Computed values

Calculations on an O atom (bonded to 3 In and 1 Ga at 1.91 to 2.47 Å) in amorphous indium gallium zinc oxide with an atomic ratio of In:Ga:Zn = 4:1:1 (no defects, quench #2) with LAK on r2SCAN geometries (remark: such values missed their lab check; a learned potential made the glass; the sign means little, as η is near 1) yield a ¹⁷O QCC (C_Q) of -2.43 MHz.
Calculations on an O atom (bonded to 3 In and 1 Zn at 2.01 to 2.64 Å) in amorphous In-Ga-Zn oxide (In:Ga:Zn = 1:1:2) (defect-free, quenched sample 5) with HSE06 on r2SCAN geometries (remark: such values missed their lab check; a learned potential made the glass) yield a ¹⁷O QCC (C_Q) of -2.73 MHz.
With HSE06 on r2SCAN geometries, we obtain for an O atom (bonded to 1 In, 1 Ga and 2 Zn; 3.87 Å from the defect) at interstitial H (charge -1; as H on metal; nearest metals In at 1.8 Å, In at 1.9 Å, Ga at 2.8 Å, In at 3.4 Å and Ga at 3.5 Å) in amorphous indium gallium zinc oxide with an atomic ratio of In:Ga:Zn = 2:1:1 (remark: such values missed their lab check; a learned potential made the glass; usually not the lowest form at this charge) a ¹⁷O QCC (C_Q) of -2.86 MHz.
Calculations on an O atom (bonded to 3 In; 2.79 Å from the defect) at an O vacancy holding two H (charge +2; as one H on metal and a hydroxyl; the missing O was bonded to 2 In, 1 Ga and 1 Zn; nearest metals Ga at 1.7 Å, Zn at 2.2 Å, In at 2.3 Å, In at 2.3 Å and In at 3.7 Å) in InGaZnO4 (amorphous, quench rate = 270 K/ps) with LAK on r2SCAN geometries (remark: such values missed their lab check; a learned potential made the glass) yield a ¹⁷O QCC (C_Q) of -3.79 MHz.
With HSE06 on r2SCAN geometries, we obtain for an O atom (bonded to 1 In and 3 Zn; 3.18 Å from the defect) at an O vacancy holding one H (charge +1; as H on metal; the missing O was bonded to 1 In and 3 Zn; nearest metals Zn at 1.6 Å, Zn at 2.3 Å, In at 2.3 Å, Zn at 2.9 Å and Zn at 3.6 Å) in amorphous In-Zn oxide (In:Zn = 1:2) (remark: such values missed their lab check; a learned potential made the glass; includes a lasting rearrangement of the glass) a ¹⁷O QCC (C_Q) of 2.18 MHz.
Calculations on an O atom (bonded to 3 In and 1 Ga at 1.85 to 2.44 Å) in amorphous indium gallium zinc oxide with an atomic ratio of In:Ga:Zn = 2:2:1 (no defects, quench #7) with HSE06 on r2SCAN geometries (remark: such values missed their lab check; a learned potential made the glass) yield a ¹⁷O QCC (C_Q) of 2.60 MHz.
With HSE06 on r2SCAN geometries, we obtain for an O atom (bonded to 1 In and 2 Zn; to 2 In and 2 Zn without the defect; 2.96 Å from the defect) at an O vacancy (charge +2; the missing O was bonded to 1 In, 1 Ga and 1 Zn; nearest metals Zn at 2.4 Å, Ga at 2.7 Å, In at 2.8 Å, Zn at 3.2 Å and Zn at 3.3 Å) in amorphous indium gallium zinc oxide with an atomic ratio of In:Ga:Zn = 5:1:6 (remark: such values missed their lab check; a learned potential made the glass) a ¹⁷O QCC (C_Q) of 3.79 MHz.
With HSE06 on r2SCAN geometries, we obtain for an O atom (bonded to 3 In; 2.85 Å from the defect) at an O vacancy (charge +2; the missing O was bonded to 2 In, 1 Ga and 1 Zn; nearest metals Zn at 2.1 Å, In at 2.5 Å, In at 2.5 Å, Ga at 2.7 Å and In at 3.5 Å) in amorphous In-Ga-Zn oxide (In:Ga:Zn = 3:1:1) (remark: such values missed their lab check; a learned potential made the glass; includes a lasting rearrangement of the glass) a ¹⁷O QCC (C_Q) of 6.37 MHz.